DFT results

formula, space group, case, functional, remark, result
cubic HfMnIrGe, "F-43m, #216", -, vdW-DF3-opt1, -, lowest optical phonon frequency at Γ (imaginary shown as negative) 162.3 cm-1
trigonal In6TeSe2S3, "P3m1, #156", -3% [11-20] uniaxial strain, PET-OMat-S+D3(BJ) (machine-learned potential), -, strain energy per atom 4.833 meV atom⁻¹; uniaxial stress (tension positive) -1.806 GPa
trigonal Hf2NbTe6, "P-31m, #162", P-31m atomic arrangement with 33% mixed pairs, rev-vdW-DF2, -, formation energy per atom -0.7 eV per atom
ZrRuCoGa, F-43m, -, DFT (r2SCAN), -, "Voigt-Reuss-Hill Poisson ratio ν_VRH 0.289; longitudinal wave velocity of the polycrystalline aggregate 5.956 km s⁻¹; speed of sound (shear waves, polycrystal) 3.244 km s⁻¹; Debye temperature (elastic) 441.7 K"
monoclinic Sr2CuN2O8, "C2/m, #12", -, hybrid DFT (HSE06), -, volume 13 A^3/atom
rhombohedral Pd6BiAs, "R-3m, #166", "[0001] axis strained by +1.5%, remaining dimensions unchanged", MACE-MPA-0 (machine-learned potential), -, strain energy per atom 2.260 meV atom⁻¹; uniaxial stress (tension positive) 2.773 GPa
GeSc2Se4, -, sheet, DFT (r2SCAN), doubtful, electron affinity χ 4.9 eV
monoclinic C6H6N2O4S, "Cc, #9", -, GLLB-SC, -, calculated minimum direct band gap 4.069 eV